{"compound": "monoclinic ZrO2", "space_group": "P21/c", "system": "Ni on Zr's site, charge +1, spin 1/2, about C1 symmetry", "method": "HSE06", "remark": "a lower, rearranged state exists", "total spin population on the Ni atoms [electrons]": -0.05, "total spin population on the O atoms [electrons]": 1.07, "total spin population on the Zr atoms [electrons]": -0.02}